Simulation summary

Within MACE-MPA-0 (machine-learned potential), a neutral Y interstitial in YCuZnAl2 (space group I4mm) (25-atom cell, from the pure elements) is found to have an energy of formation of 3.91 eV.
A neutral O interstitial in SrBi2SnO6 (space group R3) (30-atom cell, from the pure elements) was studied in MACE-MPA-0+D3(BJ) (machine-learned potential), where its energy of formation equals 0.46 eV.
Within DFT (r2SCAN), neutral Hg on the Ag site (site 1 of 2) in tetragonal silver mercuric iodide (35-atom simulation cell, with respect to the elemental phases) is found to have an energy of formation of 0.93 eV.
Neutral interstitial Pd in Pd2AgSn (space group P4/mmm, tetragonal) (32-atom simulation cell, with respect to the elemental phases) was studied in DFT (r2SCAN), where its energy of formation equals 2.44 eV.
A neutral Ir-on-Zn antisite in Y2Ir3Zn (space group R-3m) (24-atom cell, from the pure elements) was studied in DFT-PBEsol, where its energy of formation equals -0.47 eV.
Within r²SCAN+rVV10, a neutral Se vacancy defect (site 6 of 6) in Ga7AlSe6S2 (space group P3m1, trigonal) (48-atom simulation cell, with respect to the elemental phases) is found to have an energy of formation of 3.10 eV.
A neutral Cr vacancy defect (site 1 of 2) in Ba2SrCr2O8 (space group R3m, rhombohedral) (26-atom simulation cell, with respect to the elemental phases) was studied in r²SCAN+rVV10, where its energy of formation equals 11.68 eV.
A neutral Hg vacancy defect (next to 1 S and 3 Se) in Hg4SSe3 (space group Pmm2, orthorhombic) (32-atom simulation cell, with respect to the elemental phases) was studied in DFT (r2SCAN) (remark: doubtful), where its energy of formation equals 2.04 eV.
Within DFT-PBEsol, a neutral Pt vacancy (14-fold site) in Pt3Ni4Ge4 (space group P3m1) (33-atom cell, from the pure elements) is found to have an energy of formation of 0.89 eV.
Neutral Sn on the Ti site in ZrTi2SnSe8 (space group C2/m, monoclinic) (36-atom simulation cell, with respect to the elemental phases) was studied in r²SCAN+rVV10, where its energy of formation equals 2.75 eV.
A neutral Pt vacancy defect (site 2 of 3) in SrPt3 (space group R-3m, rhombohedral) (in the strontium-rich limit, using a cell of 36 atoms) was studied in MACE-MPA-0 (machine-learned potential), where its energy of formation equals -0.16 eV.
A neutral Rb vacancy in Rb2HfClBr5 (space group I4mm) (36-atom cell, from the pure elements) was studied in r²SCAN+D3(BJ)-ATM (remark: doubtful: the cell's symmetry or starting geometry may have kept it from a lower structure), where its energy of formation equals 5.38 eV.
A neutral Co vacancy defect (next to 6 Co) in Ta4Co7Ag (space group R-3m, rhombohedral) (36-atom simulation cell, with respect to the elemental phases) was studied in SevenNet-l3i5 (machine-learned potential), where its energy of formation equals 1.73 eV.
Within r²SCAN+SOC, neutral Ti on the Hf site (4-fold site) in Hf2Ti6C5 (space group Cm, monoclinic) (26-atom simulation cell, with respect to the elemental phases) (remark: doubtful: it includes the strain energy of another functional's geometry) is found to have an energy of formation of -0.05 eV.
A neutral Ga vacancy (site 3 of 3) in In4Ga3AlSe8 (space group P-42m) (32-atom cell, from the pure elements) was studied in DFT-PBEsol, where its energy of formation equals 2.83 eV.
Within hybrid DFT (HSE06), a neutral I-on-Cl antisite in KICl2 (space group R-3m) (28-atom cell, from the pure elements) is found to have an energy of formation of 0.60 eV.
Within hybrid DFT (HSE06), neutral vanadium on the Ti site (12-fold site) in TiVCSi (space group Pmm2, orthorhombic) (32-atom simulation cell, with respect to the elemental phases) (remark: doubtful: it includes the strain energy of another functional's geometry) is found to have an energy of formation of 0.29 eV.
Within vdW-DF-C09, a neutral Ga vacancy defect (site 1 of 2) in InGa2AlP4 (space group P3m1, trigonal) (32-atom simulation cell, with respect to the elemental phases) (remark: doubtful: it includes the strain energy of another functional's geometry) is found to have an energy of formation of 4.08 eV.
A neutral Ga vacancy defect (next to 8 Al and 4 Ga) in Ga5Al7 (space group C2/m, monoclinic) (in the aluminum-rich limit, using a cell of 36 atoms) was studied in PET-OMAD-S (machine-learned potential), where its energy of formation equals 0.51 eV.
A neutral Ca vacancy defect in Ca2RhN2 (space group I4/mmm, tetragonal) (25-atom simulation cell, with respect to the elemental phases) was studied in hybrid DFT (HSE06) (remark: doubtful: it includes the strain energy of another functional's geometry), where its energy of formation equals 4.13 eV.
A neutral Si vacancy defect in Nb4AuSiC2 (space group P-6m2, hexagonal) (32-atom simulation cell, with respect to the elemental phases) was studied in DFT (LDA) (remark: doubtful: it includes the strain energy of another functional's geometry), where its energy of formation equals 2.12 eV.
A neutral Ir vacancy defect in cubic Laves phase ScIr2 (in the iridium-rich limit, using a cell of 24 atoms) was studied in DFT-PBEsol, where its energy of formation equals 2.09 eV.
Within SevenNet-0 (machine-learned potential), a neutral N vacancy defect (site 6 of 8) in In2GaAl5N8 (space group Cm, monoclinic) (32-atom simulation cell, with respect to the elemental phases) is found to have an energy of formation of 4.93 eV.
A neutral Sb vacancy defect in Au7AgGa2Sb2 (space group I4/mmm, tetragonal) (24-atom simulation cell, with respect to the elemental phases) was studied in DFT (r2SCAN), where its energy of formation equals 0.55 eV.
A neutral N vacancy (site 1 of 3) in Hf6CN5 (space group P2/m) (24-atom cell, from the pure elements) was studied in OFR2 (remark: doubtful: it includes the strain energy of another functional's geometry), where its energy of formation equals 3.85 eV.
Within hybrid DFT (HSE06), neutral interstitial H in H3CuZnO3Cl (space group P21/m, monoclinic) (36-atom simulation cell, with respect to the elemental phases) (remark: doubtful: it includes the strain energy of another functional's geometry) is found to have an energy of formation of 0.63 eV.
Neutral Al on the Si site in AgAlSiTe4 (space group I-4, tetragonal) (35-atom simulation cell, with respect to the elemental phases) was studied in r²SCAN+D3(BJ)-ATM, where its energy of formation equals -0.45 eV.
Neutral Ar at an interstitial site in silver tetrabromomercurate(II) (space group I-42m, tetragonal) (35-atom simulation cell, with respect to the elemental phases) was studied in hybrid DFT (HSE06) (remark: doubtful: it includes the strain energy of another functional's geometry), where its energy of formation equals 0.98 eV.
Within MS-B86bl, a neutral Au vacancy defect (next to 12 Au) in CaAu7 (space group Fm-3m, cubic) (in the gold-rich limit, using a cell of 32 atoms) (remark: doubtful: it includes the strain energy of another functional's geometry) is found to have an energy of formation of 0.77 eV.
Neutral In on the Si site in Cu2In2SiS6 (space group Cc, monoclinic) (44-atom simulation cell, with respect to the elemental phases) was studied in PET-MAD-S 1.6+D3(BJ) (machine-learned potential), where its energy of formation equals 1.87 eV.
A neutral Cu vacancy defect in Hf3Cu2Zn3 (space group P-62m, hexagonal) (24-atom simulation cell, with respect to the elemental phases) was studied in DFT (r2SCAN), where its energy of formation equals 0.98 eV.
A neutral Cu vacancy (site 1 of 3) in AuCu5 (space group Cmmm) (36-atom cell, Au-rich) was studied in DFT (r2SCAN), where its energy of formation equals 0.68 eV.